Simulation summary

Compound & System & Method & Remark & Result \\
\hline
reaction SiH$_3$Cl(a) → SiH$_3$(a) + Cl(a) on PtSi(011), Si termination, b < a < c axis convention & - & harmonic transition-state theory on r2SCAN+rVV10//rev-vdW-DF2 & the same calculation in rev-vdW-DF2 missed its lab check on barriers & log10 of the forward rate constant in s⁻¹ at 200 °C 7.4; log10 of the forward rate constant in s⁻¹ at 300 °C 8.2; log10 of the forward rate constant in s⁻¹ at 400 °C 8.7; log10 of the reverse reaction rate per site in s⁻¹ at unit coverages and 300 °C -5.7; log10 γ at 300 °C, γ = reaction probability per gas-surface collision -4.0 \\
intermediate complex in the ligand exchange HfF$_4$ + Al(CH$_3$)$_3$ → Hf(CH$_3$)F$_3$ + Al(CH$_3$)$_2$F in the gas phase & in the singlet state, with the new bonds and those yet to be cleaved & ωB97X-D3(BJ) & - & Hf-F internuclear distance for the bond broken in going from reactants to products 2.12 angstrom; Mayer bond order of the Hf–F bond broken in the reaction 0.45; Al-C internuclear distance for the bond broken in going from reactants to products 2.14 angstrom; Mayer bond order of the Al–C bond broken in the reaction 0.53; r_Hf–C (bond formed during the reaction) 2.37 angstrom; Mayer bond order of the Hf–C bond formed in the reaction 0.62 \\
isolated Rb⁰–Rb⁰ atom pair & zero of energy at infinitely separated atoms, lowest electronic state obtained & scalar-relativistic r2SCAN & not checked against measurements & two-body interaction energy at 2.2 Å separation 4.301 eV; two-body interaction energy at 2.4 Å separation 2.385 eV; two-body interaction energy at 2.6 Å separation 1.348 eV; two-body interaction energy at 2.8 Å separation 0.757 eV; two-body interaction energy at 3 Å separation 0.392 eV; two-body interaction energy at 3.25 Å separation 0.098 eV \\
interstitial H near the Al$_2$O$_3$/GaN(0001) interface & 0.8 Å inside GaN from interface 2, where its N face (000$\bar{1}$) meets Al$_2$O$_3$, charge +1 geometry bonded to 1 N, charge -1 geometry bonded to 3 Al & TASK & one site in one model; a metastable level in HSE06; the H stays a proton, with its electrons on the stack's own atoms; its depth differs with its charge; the same calculation in HSE06 missed its lab check & (0/-1) charge transition level above the VBM of GaN 0.55 eV \\